{"compound": "ScAuSi", "space_group": "P-6m2", "method": "DFT (r2SCAN)", "mean atoms-in-molecules (AIM) charge on Sc [e]": 1.63, "mean atoms-in-molecules (AIM) charge on Au [e]": -1.51, "mean atoms-in-molecules (AIM) charge on Si [e]": -0.12}